We ran DFT-PBE on NiFeF4 in No. 65 and found that its net magnetic moment is 0.40 μB/atom.

When Gd2O3 in P-3m1 (on the lattice of La2O3) is calculated with PBE0, the net magnetic moment is 2.80 μB/atom.

We ran RPBE+U on HfVO4 in I-4m2 and found that its net magnetic moment is 0.17 μB/atom.

We ran DFT (LDA) on V2SSe3 in No. 156 (+2% (0001) biaxial strain, out-of-plane dimension fixed) and found that its net magnetic moment is 0.21 μB/atom.

We ran DFT-PBE on Ga2NiGd in No. 65 and found that its net magnetic moment is 1.78 μB/atom.

When NbFeSn2O6 in No. 123 is calculated with DFT-r2SCAN, the net magnetic moment is 0.48 μB/atom.

When MnMo in No. 65 (-1% [100] uniaxial strain) is calculated with DFT-PBEsol, the net magnetic moment is 0.65 μB/atom.

When V2WNbSe8 in No. 156 (at 6 GPa) is calculated with PBE+D3(BJ), the net magnetic moment is 0.13 μB/atom.

We ran DFT-r2SCAN on CrHgO3 in No. 127 and found that its net magnetic moment is 0.40 μB/atom.

We ran DFT-PBEsol on Mn2Sr2SiGe in No. 25 and found that its net magnetic moment is 1.25 μB/atom.

We ran DFT-r2SCAN on FeCuRbO2 in No. 12 and found that its net magnetic moment is 0.00 μB/atom.

When FeV4Li3O12 in No. 5 is calculated with DFT-r2SCAN, the net magnetic moment is 0.15 μB/atom.

When AlRuLa2O6 in No. 87 is calculated with BLYP, the net magnetic moment is 0.10 μB/atom.

We ran DFT-PBE on CrVO4-type PVO4 (-3.6% [100] uniaxial strain) (remark: not the ground state) and found that its net magnetic moment is 0.33 μB/atom.

We ran DFT-r2SCAN on Cr2NbTa3N6 in No. 6 (magnetic ordering: ferromagnetic) and found that its net magnetic moment is 0.23 μB/atom.

We ran DFT-PBE on Ni2CoMnB2 in No. 42 and found that its net magnetic moment is 0.48 μB/atom.